DFT results

## HfAl (P4/mmm)
PBEsol results
mean atomic volume: 19 Å3/atom

## trigonal Cs2TlPb3I9 (P-3m1)
PBE results
mean atomic volume: 52 Å3/atom